{"compound": "missing oxygen atom in amorphous Ga-Zn oxide with an Ga-to-Zn atomic ratio of 2:1", "system": "structure 8, 168 atoms per cell, E_F = E_C, μ = ½E(O2)", "method": "HISS", "remark": "a learned potential made the glass; not checked against measurements; corrected for the glass's own relaxation", "lowest formation energy plus long-range migration barrier (charge +2) [eV]": 6.36}
{"compound": "hydrogen interstitial defect in a-Ga-Zn-O, Ga/Zn = 5/1", "system": "structure 6, 174 atoms per cell, E_F = E_C, μ = ½E(H2)", "method": "HISS", "remark": "a learned potential made the glass; the activation energy is too high, to judge by measurements", "lowest formation energy plus long-range migration barrier (charge +1) [eV]": 1.50}
{"compound": "interstitial H in a non-crystalline In-Ga-Zn mixed oxide (In:Ga:Zn = 2:2:1 by moles of metal)", "system": "sample-averaged, Fermi level at the conduction band minimum (n-type limit), ½H2 reference", "method": "HSE06", "remark": "a learned potential made the glass; the activation energy is too high, to judge by measurements", "lowest formation energy plus long-range migration barrier (charge +1) [eV]": 0.28}
{"compound": "hydrogen interstitial defect in a-In-Ga-O, In/Ga = 1/1", "system": "structure 4, 180 atoms per cell, E_F = E_C, μ = ½E(H2)", "method": "HISS", "remark": "a learned potential made the glass; the activation energy is too high, to judge by measurements", "lowest formation energy plus long-range migration barrier (charge +1) [eV]": 0.74}
{"compound": "H at an interstitial site in a-Ga2O3", "system": "structure 5, 180 atoms per cell, E_F = E_C, μ = ½E(H2)", "method": "DD-PBE0", "remark": "a learned potential made the glass; the activation energy is too high, to judge by measurements; the highest saddle's energy is only estimated", "lowest formation energy plus long-range migration barrier (charge +1) [eV]": 1.75}
{"compound": "interstitial H in amorphous In-Ga oxide (In:Ga = 1:5)", "system": "180-atom sample no. 7, Fermi level at the conduction band minimum, against ½H2", "method": "r2SCAN", "remark": "a learned potential made the glass; the activation energy is too high, to judge by measurements", "lowest formation energy plus long-range migration barrier (charge +1) [eV]": 0.58}
{"compound": "oxygen vacancy in 1:3:6 amorphous In-Ga-Zn oxide (In:Ga:Zn cation ratio)", "system": "structure 1, 154 atoms per cell, E_F = E_C, μ = ½E(O2)", "method": "HSE06 (relaxed in HSE06)", "remark": "a learned potential made the glass; not checked against measurements", "lowest formation energy plus long-range migration barrier (charge +2) [eV]": 4.65}
{"compound": "missing oxygen atom in amorphous In-Ga oxide with an In-to-Ga atomic ratio of 1:2", "system": "structure 5, 180 atoms per cell, E_F = E_C, μ = ½E(O2)", "method": "r2SCAN", "remark": "a learned potential made the glass; not checked against measurements", "lowest formation energy plus long-range migration barrier (charge +2) [eV]": 3.21}
{"compound": "oxygen vacancy in 5:1:6 amorphous In-Ga-Zn oxide (In:Ga:Zn cation ratio)", "system": "structure 4, 162 atoms per cell, E_F = E_C, μ = ½E(O2)", "method": "HSE06 (relaxed in HSE06)", "remark": "a learned potential made the glass; not checked against measurements", "lowest formation energy plus long-range migration barrier (charge +2) [eV]": 3.46}
{"compound": "missing oxygen atom in amorphous In-Zn oxide with an In-to-Zn atomic ratio of 5:1", "system": "structure 6, 174 atoms per cell, E_F = E_C, μ = ½E(O2)", "method": "HISS", "remark": "a learned potential made the glass; not checked against measurements; the highest saddle's energy is only estimated", "lowest formation energy plus long-range migration barrier (charge +2) [eV]": 3.47}
{"compound": "H at an interstitial site in a-In2O3", "system": "structure 7, 180 atoms per cell, E_F = E_C, μ = ½E(H2)", "method": "HSE06", "remark": "a learned potential made the glass; the activation energy is too high, to judge by measurements", "lowest formation energy plus long-range migration barrier (charge +1) [eV]": -0.23}
{"compound": "H at an interstitial site in amorphous InGaZnO4 formed by cooling at 3 K/ps", "system": "structure 8, 168 atoms per cell, E_F = E_C, μ = ½E(H2)", "method": "r2SCAN", "remark": "a learned potential made the glass; the activation energy is too high, to judge by measurements", "lowest formation energy plus long-range migration barrier (charge +1) [eV]": 0.09}
{"compound": "oxygen vacancy in 2:1:1 amorphous In-Ga-Zn oxide (In:Ga:Zn cation ratio)", "system": "structure 4, 171 atoms per cell, E_F = E_C, μ = ½E(O2)", "method": "DD-PBE0", "remark": "a learned potential made the glass; not checked against measurements; the highest saddle's energy is only estimated; corrected for the glass's own relaxation", "lowest formation energy plus long-range migration barrier (charge +2) [eV]": 3.59}
{"compound": "interstitial H in a non-crystalline In-Ga-Zn mixed oxide (In:Ga:Zn = 1:3:2 by moles of metal)", "system": "structure 7, 168 atoms per cell, E_F = E_C, μ = ½E(H2)", "method": "DD-PBE0", "remark": "a learned potential made the glass; the activation energy is too high, to judge by measurements", "lowest formation energy plus long-range migration barrier (charge +1) [eV]": 1.17}
{"compound": "an O vacancy in amorphous In-Ga-Zn oxide (In:Ga:Zn = 1:1:4)", "system": "156-atom sample no. 3, Fermi level at the conduction band minimum, against ½O2", "method": "r2SCAN", "remark": "a learned potential made the glass; not checked against measurements", "lowest formation energy plus long-range migration barrier (charge +2) [eV]": 3.61}
{"compound": "interstitial H in a non-crystalline In-Ga-Zn mixed oxide (In:Ga:Zn = 10:1:1 by moles of metal)", "system": "structure 6, 177 atoms per cell, E_F = E_C, μ = ½E(H2)", "method": "HISS", "remark": "a learned potential made the glass; the activation energy is too high, to judge by measurements", "lowest formation energy plus long-range migration barrier (charge +1) [eV]": 0.28}